Calculated properties

Compound, Symmetry, System, Functional, Remark, Result
amorphous In-Ga mixed oxide with a molar In-to-Ga ratio of 3:1, -, "In atom (bonded to 6 O; 3.57 Å from the defect) at interstitial H (charge -1; as H on metal; nearest metals Ga at 1.6 Å, In at 2.3 Å, In at 3.0 Å, Ga at 3.4 Å and In at 3.5 Å)", r2SCAN, "not checked against measurements; a learned potential made the glass; usually not the lowest form at this charge; includes a lasting rearrangement of the glass; without the cell's charged background, about 0.2 eV higher per unit of positive charge; with the core hole its sign may differ", "In 1s binding energy shift without final-state effects, relative to the In average in the defect-free film 0.29 eV; initial-state contribution to the In 1s binding energy shift, referenced to the same atom with no defect present -0.01 eV"
Ni(CO)4* dissociation into Ni(CO)3* and CO* on the Al/Ni-terminated NiAl(110) surface, -, -, rev-vdW-DF2, this method puts whole depositions too far uphill, "energy change of the surface reaction, each species adsorbed on its own -0.43 eV"
aqueous [Cu(C4H4O5)(H2O)3]⁻ ion, -, "roughly seesaw, singlet, ligand bound by 1 carboxyl O, protonated at alcohol O; ligand, in any protonation state: L-malate", ωB97M-V/SMD//B3LYP-D4 with no outer waters, -, Cu–O(carboxyl) Wiberg bond index 0.20; lowest Cu–O(H2O) WBI 0.05; maximum Cu–OH₂ Wiberg bond index 0.15
the aqueous cleavage of the Si-O bond of Si(OSiH3)F2-OSiH3 (a cluster model of SiO2) by F⁻, -, "1 further explicit water, etchant at 1 mol/L, associative path", DLPNO-CCSD(T)/CBS//B3LYP-D4 plus ωB97M-V/SMD solvation, "this method missed its lab check; in ωB97M-V/SMD it lies below a neighboring minimum, so is no barrier from that side; with so few waters the separated reactants lie too high, so the etchant seems too reactive", Gibbs free energy of TS2 (Si–O bond formation) relative to the separated reactants at 25 °C -20.1 kJ mol⁻¹
Si46N32C26H28 model of a-SiCN:H at 21 at% H, -, "reaction Si-H + HCl → Si-Cl + H2 of one molecule with one Si-H bond, for a single site chosen for its low-energy transition state, bond length 1.49 Å, the Si under attack bound to 1 H and 3 C and the departing H to 1 Si", PBE0-D3(BJ) on r²SCAN+rVV10 geometries, "barely checked against measurements; the glass is a bond-switching model; this glass's gap and easiest reactions may be those of defects; probably about 0.2 eV too low, to judge by coupled cluster on molecules", relative TS energy ΔE_TS (w.r.t. the gas-phase reactant and guest-free glass) 0.79 eV; activation energy relative to the molecule's lowest-energy state next to the bond 1.10 eV
bare AlN (10-10) substrate, -, "intact adsorbed SiH3(NMe2), adsorbate coverage of 1.08 per nm²", r²SCAN on r²SCAN+rVV10 geometries, "at best metastable, as a reacted form is lower", vacuum-level shift upon adsorption (vs. the adsorbate-free surface) -0.30 eV
HfO2 (polar orthorhombic Pca2₁) doped with La on 6.25% of the cation sublattice and charge-balanced by vacancies on 1.56% of O sites, -, "(111) film, +3% epitaxial strain, one Hf30La2O63 SQS supercell", LDA, not checked against measurements, unit-cell dimension a 5.272 Å; b lattice parameter 5.070 Å; c-axis lattice parameter 5.088 Å
c-BN, -, "Mn_B defect, charge -1, spin 5/2, about Td symmetry, nucleus: B with 4 N at 1.50 to 1.59 Å, 2.6 Å from the atom with the most spin, mean of 12 alike", r²SCAN on HSE06 geometries, -, C_Q(¹¹B) -0.58 MHz; N↑ − N↓ in the atom's Voronoi cell 0.020 electrons
Ta, P42/mnm, Cr interstitial migration, r2SCAN, -, "Q_Bader(Cr), lowest-energy state -0.80 e; m_Cr, lowest-energy state 0 Bohr magnetons; relaxation volume in the lowest-energy state 13.8 Å³; nearest chromium-tantalum separation in the lowest-energy state 2.16 Å"
In2O3 with an amorphous structure, -, "O atom (bonded to 4 In; 2.58 Å from the defect) at interstitial H (charge -1; as a hydroxyl; nearest metals In at 2.5 Å, In at 2.7 Å, In at 2.9 Å, In at 2.9 Å and In at 3.1 Å)", r2SCAN, "such values missed their lab check; a learned potential made the glass; the structure isn't a minimum in HSE06; it may ionize in a larger cell; metals trap two of the electrons, and in HSE06 such forms are almost never as stable as charge +1", ¹⁷O QCC (C_Q) 4.02 MHz; quadrupolar asymmetry parameter η_Q 0.67
nitrided SiO2 layer on (11-20)-oriented 4H-SiC, -, C atom (bonded to 1 C at 1.65 Å and 3 Si at 1.91 to 1.95 Å; bonded to the added C; 5.5 Å into the 4H-SiC from the interface) at C on Si's site (charge 0; 6.8 Å into the 4H-SiC from the interface) in a stack, r²SCAN ΔSCF on HSE06 geometries, atoms' shifts narrowly missed their lab check; one small model of the interface, XPS binding-energy shift of C 1s from the same atom's defect-free value 0.65 eV
TiAl3, I4/mmm, "vacancy-mediated Bi diffusion, substituting for Al, as a complex with a vacant Al site", PBEsol on r²SCAN geometries, not checked against measurements; an upper bound; activation energies built on it missed their lab check, "migration barrier within the (001) plane 0.91 eV; upper bound on the migration barrier for three-dimensional diffusion 1.68 eV; peak energy of the highest impurity–vacancy exchange step, measured from the most strongly bound impurity–vacancy pair 0.49 eV"
α-quartz SiO2, P3221, "Ge on Si's site next to Zr on Si's site, charge -1, spin 1/2, about C1 symmetry, nucleus: O with 2 Si at 1.61 to 1.62 Å, 3.2 Å from the atom with the most spin", PBEsol on HSE06 geometries, "a lower, rearranged state exists", ¹⁷O A_iso -10.3 MHz; anisotropic ¹⁷O hyperfine coupling constant b (A∥ = a + 2b) -1.06 MHz; ¹⁷O NQCC -5.44 MHz; N↑ − N↓ in the atom's Voronoi cell 0.017 electrons
Al(N(CH3)2)3 adsorbed on Al-terminated θ-CuAl2(001) precovered with 2.2 hfac per nm², -, "1.83 nm² cell, hfac: hexafluoroacetylacetonate", optB88-vdW//rev-vdW-DF2, "the same calculation in rev-vdW-DF2 missed its lab check on clean surfaces; the surface itself rearranges; the layer rearranges into a higher form than its reference, and a lower one may exist; the layer has a lower arrangement that the search missed; the search may have missed a lower arrangement of the layer; it binds differently on the clean surface", change in adsorption energy relative to the clean surface (positive = weaker binding) 1.07 eV
CH3C(O)2CHC(CH3)O(ads) → CH3C(CH)O(ads) + CH3C(O)O(ads) on Pt(111), -, -, r²SCAN+rVV10//rev-vdW-DF2, not checked against measurements, "energy change of the surface reaction, each species adsorbed on its own -1.56 eV"
HF2⁻-induced Ge–Ge cleavage of GeH2(GeH3)-GeH3 in water (cluster model for Ge), -, "with 1 more explicit water and 1 M etchant, direct path bypassing any adduct", PBE0-D3(BJ)/SMD//B3LYP-D4, this method missed its lab check; the change with temperature is unreliable; a lower path may exist; with so few waters the barrier may be far off; ωB97M-V's barriers for Ge and SiGe are far above those from measured etch rates, decadic logarithm of the Eyring–Polanyi rate per bond in s⁻¹ at 80 °C with etchant at 1 mol dm⁻³ -10.7